Calculated properties

Q: What does r2SCAN meta-GGA give for a (110) slab of Ir-Ni-Cu compound IrNiCu$_2$ (space group P4mm) (5.5 Å film)?
A: The density of states within about 0.2 eV of the Fermi level is 1.177 states/eV per atom.

Q: What does GGA-PBEsol give for a Fe$_{Cu}$ center in L12 PtCu$_3$ (1 in 24)?
A: The substitution energy is 0.18 eV.

Q: What does GGA-PBEsol give for Cl substituting for C (site 3 of 3) in Ti4Cr2C3N3 (space group P3m1) (1 in 12)?
A: The density of states within about 0.4 eV of the Fermi level is 0.409 states/eV per atom, the spin polarisation near the Fermi level is 9.63 %, the net spin moment of the cell is 12.38 μB and the largest spin moment on one atom is 2.041 μB.

Q: What does r2SCAN meta-GGA give for O8 Pd3 Sb1 (space group R$\bar{3}$m)?
A: The density of states within about 0.4 eV of the Fermi level is 0.454 states/eV per atom.

Q: What does DFT-LDA give for vacancy-ordered double perovskite cesium hafnium bromide (remark: doubtful: it includes the strain energy of another functional's geometry)?
A: The formation energy is -1.97 eV per atom.
Experiment gives it a formation enthalpy of -1793 kJ/mol (298 K).

Task: estimate the MACE-MPA-0 (machine-learned potential) result for a (100) slab of Y-Nb-Sn compound YNbSn (space group P4/nmm) (6.2 Å film).
Answer: surface energy 1.31 J/m²

Task: estimate the HSE06 hybrid DFT result for the (101) surface of Ru2ZnAl3 (space group P4/mmm) (5.8 Å film) (remark: doubtful: it includes the strain energy of another functional's geometry).
Answer: surface energy 2.51 J/m²

Q: What does HSE06 hybrid DFT give for Hg1 P1 Sb1 (11$\bar{2}$0) (space group P3m1) (9.6 Å film)?
A: The ionization potential is 4.32 eV.

Q: What does SevenNet-0 (machine-learned potential) give for the U-Co-Sn compound U$_2$Co$_2$Sn (space group P4/mbm)?
A: The formation energy is -0.27 eV per atom.

Q: What does GGA-PBEsol give for F4 H2 Hf1 K2 (space group Amm2) (remark: doubtful)?
A: The hole mass (harmonic mean over directions) is 3.065 m_e.

Q: What does GGA-PBEsol give for TaAs2 (space group I4/mmm)?
A: The elastic Debye temperature is 373.4 K.

Task: estimate the GGA-PBEsol result for a Na$_{Mg}$ center in magnesium cadmium zinc telluride (MgCd$_2$ZnTe$_4$) (space group Pmm2) (1 in 4).
Answer: substitution energy 1.23 eV

Q: What does mBEEF give for a Li$_{Sn}^{0}$ center (site 1 of 2) in sodium lithium tin bromide (NaLiSn$_2$Br$_6$) (space group R3) (30-atom cell, from the pure elements) (remark: doubtful: it includes the strain energy of another functional's geometry)?
A: The formation energy is -1.23 eV.

Task: estimate the rVV10 result for NbW3SSe7 (space group Pm).
Answer: density of states within about 0.4 eV of the Fermi level 0.375 states/eV per atom

Q: What does rVV10 give for Ca1 P1 S3 (space group R$\bar{3}$)?
A: The lowest optical phonon at the zone centre (negative if imaginary) is 47.86 cm⁻¹.

Task: estimate the HSE06 hybrid DFT result for a neutral Ti-on-Nb antisite in Ti2Nb2C3 (space group P-1) (28-atom cell, from the pure elements) (remark: doubtful: it includes the strain energy of another functional's geometry).
Answer: formation energy -0.35 eV